Computed values

DFT (LDA) predicts that trigonal germanium ditelluride (P-3m1) (remark: without LO-TO splitting) has a highest optical phonon frequency at Γ of 167 cm⁻¹. DFT-PBEsol predicts that monoclinic Au2RbKCs2P2 (Pm) (pressurized to 2 GPa) has a lowest optical phonon frequency at Γ (imaginary shown as negative) of 43.57 cm⁻¹. DFT-PBEsol predicts that Pb6ZnTe7 (I4/mmm) has a formation enthalpy of -0.31 eV atom⁻¹. DFT-r2SCAN gives tetragonal InAu5F8 (I-4) (at the lattice parameters of Ag5InF8) (remark: without LO-TO splitting) a highest optical phonon frequency at Γ of 509 cm⁻¹.